Computed values

Ga4As3N (space group P-43m)
functional: HSE
computed bandgap: 0.00 eV

Cs3OF (space group P2_1/m)
functional: r2SCAN+rVV10
electron effective mass along b: 0.45 m0
conduction-band effective mass at 11° from the a axis: 0.46 m0
electron effective mass me* at 11° from the (001) normal: 0.59 m0